formula  space group  theory  result
C14H10N2O4PtS4  P-1  r²SCAN+SOC  VB spin splitting 0.00 meV; valence-band linear Rashba/Dresselhaus spin-splitting coefficient 0.00 eV Å; spin-splitting energy ΔE (CB) 0.00 meV; spin-splitting strength α in the conduction band 0.00 eV Å
NiHfAs  Pnma, No. 62  r2SCAN meta-GGA  Hf 5d partial density of states at the Fermi level per eV per Hf atom 0.69; Ni 3d partial density of states at the Fermi level per eV per Ni atom 0.43; As 4s partial density of states at the Fermi level per eV per As atom 0.009; As 4p partial density of states at the Fermi level per eV per As atom 0.094
Mg15Sc  P-6m2, No. 187  r2SCAN meta-GGA  reflectivity at 450 nm 83 %; reflectivity at 550 nm 82 %; reflectivity at 633 nm 82 %; reflectivity at 650 nm 83 %
Sr2NiZn2  C2/m  r2SCAN meta-GGA  hyperbolic window width 0.00 eV; mean imaginary dielectric constant ε₂ due to interband transitions at wavelengths of 800 to 2500 nm 33